DFT results

HfNb3N4 (space group Imm2), +3% (100) biaxial strain, out-of-plane dimension fixed by GGA-PBEsol => average DOS within approximately ±0.2 eV of the Fermi level 0.362 states/eV per atom, ΔE vs. the undeformed cell 42.93 meV atom⁻¹, avg. in-plane stress (+ = tension) 20.33 GPa
RuFe2Pt (space group P4/mmm) by GGA-PBE (remark: not the ground state) => heat of formation 0.07 eV/atom
TiTaN2 (space group P4/mmm), (001) biaxial strain, ε = +3% by AM05 => atomic volume 10.4 Å³/atom
SnGe3Se4 (space group Pm), +3.38% shear strain between [010] and [001] by LDA => hole effective mass (harmonic mean over directions) 0.352 m_0, ΔE vs. the undeformed cell 1.114 meV atom⁻¹, shear stress 0.467 GPa
Al2TeS (space group Fmmm), 1 GPa by rev-vdW-DF2 => theoretical band gap 0.00 eV
ZnSnPAs (space group I212121) by GGA-PBEsol => theoretical min. direct gap 0.322 eV
MoTaSe4, atomically thin sheet by PW91 => work function φ 5.45 eV
Sb2Te3, sheet, +4% uniaxial strain in its plane, at right angles to a shortest lattice vector by r2SCAN+D4 => valence band maximum below the vacuum level 4.88 eV
Sr2Pd2In (space group C2/c), [001] axis strained uniaxially by +0.8% by r²SCAN => average DOS within approximately ±0.2 eV of the Fermi level 0.377 states/eV per atom
AlBN2 (space group P-4m2), -2% biaxial strain in the (100) plane by GGA-PBE => ΔE vs. the undeformed cell 13.97 meV atom⁻¹, avg. in-plane stress (+ = tension) -13.79 GPa
MgBi2 (space group P6/mmm), on the lattice of AgBi2 by GGA-PBE => C11 64.86 GPa, C12 73.08 GPa, C13 21.78 GPa, C33 142.4 GPa, C44 0.61 GPa
lanthanum scandium oxide (space group P3m1) by WC => heat of formation -3.40 eV/atom
BaSrRu2O6 (space group Amm2), [001] axis strained uniaxially by +0.5% by vdW-DF-cx => average DOS within approximately ±0.2 eV of the Fermi level 0.667 states/eV per atom, ΔE vs. the undeformed cell 0.181 meV atom⁻¹, uniaxial stress σ (positive in tension) 0.792 GPa
GaAlP2 (space group P-4m2) by PET-OMAD-S+D3(BJ) (machine-learned potential) => isotropic shear modulus μ (Hill approximation) 43.58 GPa, isotropic Young's modulus in the Voigt–Reuss–Hill (VRH) scheme 111.8 GPa, C11 154.1 GPa, C12 36.98 GPa, C13 66.67 GPa, C33 124.4 GPa
Sn2GeSiO8 (space group I-4) by revTPSS => average electron effective mass 0.21 m_0
defect chalcopyrite HgGa2Se4 (space group I-4) by PET-OMAD-S (machine-learned potential) => heat of formation -0.49 eV/atom
HfTiCl8 (space group P2) by PET-OMat-S+D3(BJ) (machine-learned potential) => lowest zone-center optical phonon frequency (negative if imaginary) 43.54 cm⁻¹
InAlPAs (space group P-4m2), cell parameters taken from InGaPAs by GGA-PBEsol => theoretical min. direct gap 0.738 eV
ScVSi2 (space group Pmn21), -2% biaxial strain in the (001) plane by GGA-PBE => theoretical band gap 0.00 eV
LuGa2AlS6 (space group R3) by r²SCAN => heat of formation -1.16 eV/atom
Ba2ZrTiO6 (space group P4/mmm), Pmm2 starting configuration by SevenNet-l3i5+D3(BJ) (machine-learned potential) => atomic volume 14.0 Å³/atom
IrCoCu4Al6 (space group P2/m) by LDA => atomic volume 13.2 Å³/atom
Hg5S4Te (space group I-4m2), +2% biaxial strain in the (100) plane by MACE-MPA-0 (machine-learned potential) => ΔE vs. the undeformed cell 5.313 meV atom⁻¹, avg. in-plane stress (+ = tension) 1.450 GPa
Ca2TiMnO6 (space group P4/mmm) by GGA-PBE (remark: not the ground state) => net spin moment 0.30 μ_B/atom